Computed values

Task: estimate the r2SCANh result for B2S2O9 (C2, #5) (+1.5% biaxial strain in the (001) plane, other dimensions held).
Answer: calculated smallest direct gap 9.036 eV

Task: estimate the HSE result for VSe (P6_3/mmc, #194) (-1.2% biaxial strain in the (10-10) plane) (remark: not the ground state).
Answer: largest spin moment on one atom 2.723 μB

Q: What does HSE give for In5AlAs4Sb2 (Pmm2, #25) (+1.8% shear strain between [010] and [100])?
A: The calculated band gap is 0.26 eV.

Q: What does GGA-PBEsol give for ZnS (P3m1, #156) (-1.6% biaxial strain in the (11-20) plane)?
A: The calculated smallest direct gap is 2.123 eV.
Experiment gives unstrained ZnS (sphalerite, F-43m) a band gap of 3.6 eV.